Computed values

## Fe4Pt3Ni (C2/m, no. 12)
DFT-HSE06 results
density of states within about 0.2 eV of the Fermi level: 0.381 states/eV per atom
spin polarisation near the Fermi level: -55.66 %
largest spin moment on one atom: 3.404 μB

## SrAu3Pb (P4/nmm, no. 129)
r2SCAN+rVV10+SOC results
density of states within about 0.2 eV of the Fermi level: 0.411 states/eV per atom

## CsMg2Cu2As3 (Pmmm, no. 47), pressure: 1.5 GPa
OFR2 results
density of states within about 0.2 eV of the Fermi level: 0.470 states/eV per atom

## AgCdSeF (P4/nmm)
DFT (LDA) results
density of states within about 0.2 eV of the Fermi level: 0.137 states/eV per atom

## HfTiSe2Te2 (P-3m1, no. 164)
DFT (LDA) results
remark: doubtful
density of states within about 0.2 eV of the Fermi level: 0.484 states/eV per atom

## CdAuSn (F-43m, no. 216)
DFT-r2SCAN results
density of states within about 0.2 eV of the Fermi level: 0.303 states/eV per atom
mean Fermi velocity: 11.26 10⁵ m/s

## Co3NiS6 (R-3, no. 148)
DFT (LDA) results
density of states within about 0.2 eV of the Fermi level: 0.629 states/eV per atom

## In3GaO (Pm-3m, no. 221)
DFT (LDA) results
density of states within about 0.2 eV of the Fermi level: 0.590 states/eV per atom
elastic constant C11: 64.43 GPa
elastic constant C12: 51.69 GPa
elastic constant C44: -10.31 GPa

## MgGe2 (R-3m, no. 166)
DFT-r2SCAN results
density of states within about 0.2 eV of the Fermi level: 0.235 states/eV per atom
mean Fermi velocity: 7.544 10⁵ m/s
shear modulus (Hill average): 32.36 GPa
Young's modulus (Hill average): 82.32 GPa
elastic constant C11: 116.7 GPa
elastic constant C12: 31.16 GPa

## SrY4Ag5 (P4/mmm, no. 123)
PBEsol+SOC results
remark: doubtful
density of states within about 0.2 eV of the Fermi level: 0.698 states/eV per atom

## Ge4SiC (P3m1), -1% biaxial strain in the (0001) plane
DFT-HSE06 results
density of states within about 0.2 eV of the Fermi level: 0.075 states/eV per atom

## AuAlO2 (I-42d, no. 122)
DFT (LDA) results
density of states within about 0.2 eV of the Fermi level: 0.406 states/eV per atom

## ScTa2Ga4 (I4/mmm), +1.5% biaxial strain in the (001) plane
DFT-PBEsol results
density of states within about 0.2 eV of the Fermi level: 0.408 states/eV per atom
energy relative to the unstrained cell: 6.560 meV/atom
mean in-plane stress, positive in tension: 4.110 GPa

## V3Al (Pm-3n)
LDA (VWN) results
remark: doubtful: the cell's symmetry or starting geometry may have kept it from a lower structure
density of states within about 0.2 eV of the Fermi level: 1.989 states/eV per atom

## TaMoRuRh5 (Pmm2, no. 25)
r2SCAN-L results
density of states within about 0.2 eV of the Fermi level: 0.564 states/eV per atom

## NbV3Mo2Si2 (Pmm2), +1.5% uniaxial strain along [010], other dimensions held
HISS results
density of states within about 0.2 eV of the Fermi level: 0.301 states/eV per atom
energy relative to the unstrained cell: 4.547 meV/atom
uniaxial stress, positive in tension: 6.879 GPa